First-principles data

We ran r²SCAN on Ni₅CoSe₈ (F-43m) and found that its electrons per atom (filled shells, Ni 3d) is 8.6, its band centre from the Fermi level (filled shells, Ni 3d) is -2.56 eV, its electrons per atom (filled shells, Co 3d) is 7.6, its band centre from the Fermi level (filled shells, Co 3d) is -2.46 eV, its electrons per atom (filled shells, Se 4p) is 4.5 and its band centre from the Fermi level (filled shells, Se 4p) is -3.91 eV.
When Rb₆AuI₂Br₃ (C2/m) is calculated with r²SCAN+rVV10, the electrons per atom (filled shells, Rb 4p) is 6.0, the band centre from the valence band top (filled shells, Rb 4p) is -9.79 eV, the electrons per atom (filled shells, Au 5d) is 10, the band centre from the valence band top (filled shells, Au 5d) is -0.93 eV, the electrons per atom (filled shells, I 5p) is 5.7 and the band centre from the valence band top (filled shells, I 5p) is -0.88 eV.
We ran r²SCAN+rVV10 on NiPSe3 (R-3) and found that its electrons per atom (filled shells, Ni 3d) is 8.6, its band centre from the valence band top (filled shells, Ni 3d) is -2.26 eV, its electrons per atom (filled shells, P 3p) is 3.1, its electrons per atom (filled shells, Se 4p) is 4.4 and its band centre from the valence band top (filled shells, Se 4p) is -3.06 eV.
We ran r²SCAN+rVV10 on C₃H₉AlCl₂OSi (P2₁/c) and found that its electrons per atom (filled shells, Al 3p) is 0.7, its band centre from the valence band top (filled shells, Al 3p) is -2.79 eV, its electrons per atom (filled shells, H 1s) is 0.8, its band centre from the valence band top (filled shells, H 1s) is -4.76 eV, its electrons per atom (filled shells, Si 3p) is 1.6 and its band centre from the valence band top (filled shells, Si 3p) is -3.74 eV.
When VCrGeC (P-3m1) is calculated with r²SCAN, the electrons per atom (filled shells, V 3d) is 3.9, the band centre from the Fermi level (filled shells, V 3d) is -2.69 eV, the electrons per atom (filled shells, Cr 3d) is 5.0, the band centre from the Fermi level (filled shells, Cr 3d) is -2.74 eV, the electrons per atom (filled shells, Ge 4s) is 1.5 and the band centre from the Fermi level (filled shells, Ge 4s) is -8.98 eV.
We ran r²SCAN on PmAsO4 (I41/amd) and found that its electrons per atom (filled shells, O 2p) is 4.9 and its band centre from the valence band top (filled shells, O 2p) is -1.85 eV.
We ran r²SCAN on Ba₂SrGe₂ (C2/c) and found that its electrons per atom (filled shells, Ba 5p) is 6.0, its band centre from the Fermi level (filled shells, Ba 5p) is -14.15 eV, its electrons per atom (filled shells, Ge 4s) is 1.7, its band centre from the Fermi level (filled shells, Ge 4s) is -7.56 eV, its electrons per atom (filled shells, Ge 4p) is 3.9 and its band centre from the Fermi level (filled shells, Ge 4p) is -1.34 eV.
We ran r²SCAN on Zr₃Co₂Ge₄ (C2/m) and found that its electrons per atom (filled shells, Ge 4p) is 3.0 and its band centre from the Fermi level (filled shells, Ge 4p) is -3.92 eV.
When SrMn₂AsP (I4mm) is calculated with r²SCAN, the electrons per atom (filled shells, P 3p) is 4.5 and the band centre from the valence band top (filled shells, P 3p) is -3.23 eV.
We ran r²SCAN+rVV10 on C₈H₅ClN₂O₆ (P-1) and found that its electrons per atom (filled shells, N 2p) is 1.9, its band centre from the valence band top (filled shells, N 2p) is -7.29 eV, its electrons per atom (filled shells, Cl 3p) is 5.0 and its band centre from the valence band top (filled shells, Cl 3p) is -2.83 eV.
When Rb3SrPb2F9 (P-3m1) is calculated with r²SCAN, the electrons per atom (filled shells, Rb 4p) is 6.0, the band centre from the valence band top (filled shells, Rb 4p) is -10.24 eV, the electrons per atom (filled shells, Pb 6s) is 1.9, the band centre from the valence band top (filled shells, Pb 6s) is -5.00 eV, the electrons per atom (filled shells, Pb 6p) is 0.7 and the band centre from the valence band top (filled shells, Pb 6p) is -4.07 eV.
When C₈H₁₇NO₈ (P-1) is calculated with r²SCAN+rVV10, the electrons per atom (filled shells, C 2p) is 2.5, the band centre from the valence band top (filled shells, C 2p) is -5.32 eV, the electrons per atom (filled shells, H 1s) is 0.6, the band centre from the valence band top (filled shells, H 1s) is -5.61 eV, the electrons per atom (filled shells, O 2p) is 4.7 and the band centre from the valence band top (filled shells, O 2p) is -3.38 eV.